Computed values

Pb2CdSe2Te (space group P3m1); r²SCAN (remark: without LO-TO splitting); highest zone-center phonon 148 cm-1
Rb2AuH5 (space group No. 107), +3.6% biaxial strain in the (001) plane; r²SCAN; lowest optical phonon at the zone centre (negative if imaginary) 60.03 cm⁻¹
LaAuPb (space group No. 186); HSE06; volume 27 Å³/atom
NiRhSi4 (space group No. 123); r²SCAN; density 5.440 g/cm³; mean distance to the nearest neighbour 2.360 Å; mean distance from Ni to its 8 nearest neighbours 2.347 Å; mean distance from Rh to its 8 nearest neighbours 2.426 Å
Ta2Sn (space group No. 194), on the lattice of Ta2Al; HSE06; calculated band gap 0.0 eV
Ag2TlInI4 (space group No. 10); MACE-MPA-0 (machine-learned potential); formation energy -0.5 eV/atom
In2Ga2As3Sb (space group No. 35); r²SCAN; density 5.480 g/cm³; mean distance to the nearest neighbour 2.553 Å; lattice constant a 8.449 Å; lattice constant b 8.492 Å; lattice constant c 6.044 Å; mean distance from As to its 4 nearest neighbours 2.576 Å
Ga5As4Sb (space group No. 119); PET-OMat-S (machine-learned potential); formation energy -0.3 eV/atom